DFT results

Q: What does LDA give for CaYPt2 (P4/mmm)?
A: The volume per atom is 19.9 Å^3/atom.

Task: estimate the PET-OMAD-S (machine-learned potential) result for chalcopyrite copper gallium diselenide (I-42d) (external pressure of 2 GPa).
Answer: elastic stiffness constant C44 38.47 GPa, Poisson's ratio ν_H in the Hill approximation 0.343, longitudinal sound velocity v_l (polycrystalline) 4.422 km/s, polycrystalline transverse sound velocity 2.163 km/s and θ_D^el 262.6 K
In experiments on CuGaSe2 (chalcopyrite, I-42d) at ambient pressure, the Debye temperature is 275 K.